DFT results

With r2SCAN, we obtain for the (001) facet of KTaO3 (KTO) [C2/c, No. 15] (10.5 Å thick film) an electron affinity (EA) of 2.2 eV.
Calculations on neutral S_Se in a sheet of Pt2S3Se (periodic cell with 36 atoms) with r²SCAN+D3(BJ) (remark: doubtful) yield an electron affinity (EA) of 4.5 eV.
With PBEsol, we obtain for the RbLaS2(11-20) surface [R-3m, No. 166] (4.3 Å thick film) an electron affinity (EA) of 1.8 eV.
Calculations on the RbSrCl3(001) surface [Pnma, No. 62] (7.6 Å thick film) with HSE06 yield an electron affinity (EA) of 1.7 eV.
Calculations on the Si3C2Ge(100) surface [Pmn2_1, No. 31] (6.2 Å thick film) with LDA yield an electron affinity (EA) of 4.7 eV.
Calculations on the ZrSnO4(100) surface [I-4m2, No. 119] (5.9 Å thick film) with LDA yield an electron affinity (EA) of 4.1 eV.
With WC, we obtain for the Al4PAs3(11-20) surface [P3m1, No. 156] (9.9 Å thick film) an electron affinity (EA) of 3.9 eV.
With r²SCAN+rVV10, we obtain for a 2D sheet of ZrSHBr (remark: doubtful) an electron affinity (EA) of 4.6 eV.
Calculations on the (11-20) surface of HgGeSe [P3m1] (9.8 Å film) with PBEsol yield an electron affinity (EA) of 4.0 eV.
With r²SCAN+D3(BJ), we obtain for the (001) surface of Ca3VN3 [Cmcm] (7.5 Å film) an electron affinity (EA) of 2.8 eV.
With HSE06, we obtain for the (010) surface of Ge5Si [P21/m] (6.0 Å film, hydrogen-capped) an electron affinity (EA) of 2.9 eV.
Calculations on the AgInZrTe3(010) surface [P2_1/m, No. 11] (4.1 Å thick film) with HISS yield an electron affinity (EA) of 4.1 eV.